According to r²SCAN+rVV10, P63/mmc Ti2InN(0001) on I-42d AgAlS2(110) has a shortest distance across of 2.37 Å and an interface dipole of 0.07 eV.
At the r²SCAN+rVV10 level, a film of YNi₂ (100) (Fd3̄m) on SrO (100) (Fm3̄m) shows a shortest distance across of 2.09 Å and an interface dipole of 3.07 eV.
At the r²SCAN+rVV10 level, a film of ZrH₂ (101) (I4/mmm) on Ge (100) (Fd3̄m) shows a shortest distance across of 2.40 Å and an interface dipole of -0.48 eV.
According to r²SCAN+rVV10, a film of VH₂ (110) (Fm3̄m) on HfSiO₄ (100) (I4₁/amd) has a shortest distance across of 1.94 Å and an interface dipole of -0.25 eV.
According to r²SCAN+rVV10, Fm-3m Rh2P(110) on P63mc AlN(11-20) has a shortest distance across of 2.13 Å and an interface dipole of 0.54 eV.
At the r²SCAN+rVV10 level, P6/mmm HfB2(11-20) on I-42m Cu2ZnGeSe4(001) shows a shortest distance across of 2.09 Å and an interface dipole of -0.16 eV.
According to r²SCAN+rVV10, Fd-3m SrPd2(110) on P-4m2 AlGaAs2(112) [zincblende (110)] has a shortest distance across of 2.38 Å and an interface dipole of -1.02 eV.
According to r²SCAN+rVV10, a film of LaSb (100) (Fm3̄m) on ScVO₄ (110) (I4₁/amd) has a shortest distance across of 2.44 Å and an interface dipole of -1.46 eV.
According to r²SCAN+rVV10, a film of TaSb₂ (101̄) (C2/m) on GeTe (112̄0) (R3m) has a shortest distance across of 2.73 Å and an interface dipole of 0.04 eV.
According to r²SCAN+rVV10, I41md TaP(101) on Cm B4C(010) has a shortest distance across of 1.82 Å and an interface dipole of 0.42 eV.
At the r²SCAN+rVV10 level, a film of Ni₃Sn₄ (001) (C2/m) on GaO₂H (100) (Pnma) shows a shortest distance across of 2.22 Å and an interface dipole of 0.62 eV.
At the r²SCAN+rVV10 level, a film of Nb₂Se₃ (101̄) (P2₁/m) on HfO₂ (101̄) (P2₁/c) shows a shortest distance across of 2.17 Å and an interface dipole of 0.48 eV.
According to r²SCAN+rVV10, a film of TiW (110) (Fd3̄m) [bcc (110)] on BaZnF₄ (110) (Cmc2₁) has a shortest distance across of 1.92 Å and an interface dipole of 1.09 eV.
According to r²SCAN+rVV10, a film of ScGe₂ (010) (Cmcm) on CaH₂ (011) (Pnma) has a shortest distance across of 1.96 Å and an interface dipole of 0.79 eV.
At the r²SCAN+rVV10 level, a film of TbAs (100) (Fm3̄m) on ThCl₄ (001) (I4₁/amd) shows a shortest distance across of 2.84 Å and an interface dipole of -0.43 eV.
At the r²SCAN+rVV10 level, a film of Nb₂GaC (0001) (P6₃/mmc) on ZnO (101̄0) (P6₃mc) shows a shortest distance across of 2.04 Å and an interface dipole of 0.25 eV.